DFT results

## Sr-substituted anatase TiO$_2$ with 1 Sr on the Ti sublattice and 1 vacancy on the O sublattice per 8 f.u., space group P1, fully optimized lattice, most stable atomic arrangement found
r2SCAN+rVV10 results
remark: not checked against measurements; the anatase cell is probably only metastable; the anatase cell is partly reconstructed
average Ti–ligand bond length: 1.895 Å
effective number of neighbours coordinating titanium: 4.9
average Sr–ligand bond length: 2.493 Å
effective number of neighbours coordinating strontium: 6.4

## B interstitial in the (131) twin boundary of TiSi$_2$ with the C54 structure, 1 solute atom per 0.73 nm², axes chosen with a < b < c
RPBE results
remark: not checked against measurements
segregation energy of the most favorable segregation site, with respect to an interstitial site in bulk TiSi$_2$ (negative for binding): -0.31 eV

## C-decorated Σ5 (210)[001] symmetric tilt GB in face-centred cubic Cu, interstitial site, solute coverage 3.5 atoms/nm²
r2SCAN results
nearest-neighbor C-Cu distance (shortest): 2.04 Å
Bader charge on the carbon solute: -0.99 e
extra boundary-normal displacement of the grains compared with the clean boundary (positive = expansion): 0.09 Å

## cleavage of iodine from surface-bound Al(CH$_3$O)I, with Al(CH$_3$O) and I both staying adsorbed, on Al$_3$Ta(110) terminated by aluminum
r2SCAN+rVV10//rev-vdW-DF2 results
remark: the same calculation in rev-vdW-DF2 missed its lab check; the surface itself rearranges
energy barrier for the surface reaction from the adsorbed initial state: 1.02 eV